Relaxed structures from a DFT study of the aqueous cleavage of the Zn-S bond of Zn(OH)(H2O)2-SH (a cluster model of ZnS) by OH⁻; 3 further explicit waters, hydrolysis

They can include metastable forms and fragments. Learned potentials proposed many of the starting structures.

The reactants' complex (13 H, 7 O, 1 S and 1 Zn atoms, charge -1, singlet), relaxed in B3LYP-D4 in a continuum of water:
22
pbc="F F F"
O -0.972 0.793 0.893
Zn -0.741 -1.135 0.515
O 1.276 -1.144 1.334
O 0.454 2.048 -1.004
S -2.107 -2.689 1.517
O -0.257 -1.405 -1.378
O -0.831 0.556 -3.044
O 0.708 1.067 2.888
O 2.154 -0.248 -1.128
H -1.898 1.052 0.995
H 1.798 -0.812 0.563
H 1.273 -0.399 1.982
H 0.021 1.691 -1.809
H -0.09 1.643 -0.27
H -2.302 -1.979 2.647
H -0.415 -2.309 -1.682
H -0.681 -0.235 -2.439
H -1.786 0.711 -3.029
H 1.271 1.836 2.715
H 0.002 1.087 2.169
H 1.772 0.656 -1.069
H 1.349 -0.785 -1.366

The products' complex (13 H, 7 O, 1 S and 1 Zn atoms, charge -1, singlet), relaxed in B3LYP-D4 in a continuum of water:
22
pbc="F F F"
O 0.433 2.471 -0.067
Zn -0.609 0.895 0.329
O -2.661 1.236 0.181
O -0.509 -0.26 -1.375
S -3.514 -1.112 -1.63
O -0.202 -0.103 1.937
O 2.918 1.576 0.021
O 1.381 -2.144 -0.993
O 2.261 -0.86 1.216
H 1.028 -3.008 -0.728
H -3.119 1.227 1.038
H -3.071 0.484 -0.362
H -1.412 -0.657 -1.55
H 0.133 -1.016 -1.279
H -3.455 -2.045 -0.659
H -0.799 -0.86 2.026
H 3.201 1.471 -0.899
H 1.983 1.954 -0.034
H 0.327 3.141 0.623
H 1.757 -1.749 -0.158
H 1.349 -0.622 1.558
H 2.578 -0.022 0.803
